First-principles data

ωB97M-V/C-PCM//B3LYP-D4 gives the aqueous cleavage of the Ge-O bond of Ge(OH)3-OGe(OH)3 (a cluster model of GeO2) by H3PO4 (6 further explicit waters, etchant at 1 mol/L, associative path) (remark: this method missed its lab check; no saddle was found, so a constrained structure stands in for it) a Gibbs free energy of TS3 (Ge-O bond cleavage) relative to the separated reactants at 25 °C of 39.1 kJ/mol.